First-principles data

At the r²SCAN level, the (11-24) surface of FeAs (space group P63/mmc) shows an electron work function of 4.7 eV.
At the r2SCAN+rVV10 level, the (111) face of Zr3As (space group #86) shows an electron work function of 3.7 eV.
At the r²SCAN level, the (10-10) face of Ta2AlC MAX phase (space group #194) shows an electron work function of 4.0 eV.
At the r²SCAN level, the (112) surface of ScFe2BC (space group Cmcm) shows an electron work function of 4.1 eV.
According to r2SCAN+rVV10, the (211) face of B2 yttrium antimonide has an electron work function of 3.7 eV.
According to r²SCAN, the (01-15) face of Hf3Ru4In (space group #166) has an electron work function of 3.9 eV.
At the PBEsol level, the (110) face of Ti3GaC (space group #221) shows an electron work function of 2.7 eV.
According to r²SCAN, the (103) face of Hf5Hg3 (space group #123) has an electron work function of 4.2 eV.
According to r²SCAN, the (111) surface of Pd3Cd (space group I4/mmm) has an electron work function of 4.7 eV.
At the r²SCAN level, the (102) face of Nb4CoSi (space group #124) (spin-unpolarized) shows an electron work function of 3.8 eV.
According to r²SCAN, the (110) face of Hf3Sb (space group #82) has an electron work function of 3.6 eV.
According to r²SCAN, the (103) surface of PrPd2As2 (space group I4/mmm) has an electron work function of 4.0 eV.
At the r²SCAN level, the (001) face of LaMg4Cu2 (space group #136) shows an electron work function of 3.6 eV.
At the r2SCAN+rVV10 level, the (201) surface of CsGaP (space group C2/m) shows an electron work function of 2.0 eV.
At the r²SCAN level, the (01-11) surface of Fe5Si (space group P-3m1) shows an electron work function of 4.0 eV.
According to r2SCAN+rVV10, the (031) surface of La3Ni (space group Pnma) (no spin) has an electron work function of 3.1 eV.
At the r²SCAN level, the (102) surface of Zr3Pt4Sb4 (space group I-42m) shows an electron work function of 4.1 eV.
At the r²SCAN level, the (11-24) face of HfCuGa (space group #194) shows an electron work function of 4.1 eV.
At the RPBE level, the (111) face of FeCo4Al3 (space group #123) shows an electron work function of 4.4 eV.
According to r²SCAN, the (100) face of Sc5Rh2In4 (space group #55) has an electron work function of 3.7 eV.
According to r2SCAN+rVV10, the (100) face of WNi3 (space group #59) (spin-unpolarized) has an electron work function of 5.3 eV.
At the r²SCAN level, the (011) face of Ta5Ru6Rh (space group #71) shows an electron work function of 4.2 eV.
At the r²SCAN level, the (10-1) surface of Sc3SiTe2 (space group C2/m) shows an electron work function of 3.7 eV.
According to r²SCAN, the (104) face of FeNi4Zn3 (space group #123) has an electron work function of 4.9 eV.